Calculated properties

tetragonal SrIn$_{2}$Sn$_{2}$ in I4/mmm; HSE; calculated band gap: 0.00 eV
cubic Rb$_{4}$CoH$_{6}$ in Im-3m; r²SCAN; electrons per atom (filled shells, Rb 4p): 6.0; band centre from the Fermi level (filled shells, Rb 4p): -13.30 eV; electrons per atom (filled shells, Co 3d): 7.9; band centre from the Fermi level (filled shells, Co 3d): -2.10 eV; electrons per atom (filled shells, H 1s): 1.4; band centre from the Fermi level (filled shells, H 1s): -3.90 eV
tetragonal K$_{5}$AuPoO$_{2}$ in P4/mmm; r²SCAN+rVV10; hole mass (in the ab plane): 2.9 m_e; hole mass (along c): 3.5 m_e
monoclinic Tl$_{2}$MgNp$_{3}$O$_{12}$ in C2/m; r²SCAN; volume: 17.6 Å³ per atom